crystal  space group  functional  theoretical band gap Eg [eV]  experiment
tetragonal PdPb9  I4/m  DFT-r2SCAN  0.00  -
cubic Ca2Pb (dicalcium plumbide)  Fm-3m  DFT-HSE06  1.02  Ca2Pb (PbCl2 type, Pnma): band gap = 0.46 eV
rhombohedral Mg3TeO6 (magnesium orthotellurate)  R-3  DFT-HSE06  5.16  -
trigonal AlSn2PO6  P-31c  r²SCAN+rVV10  1.52  -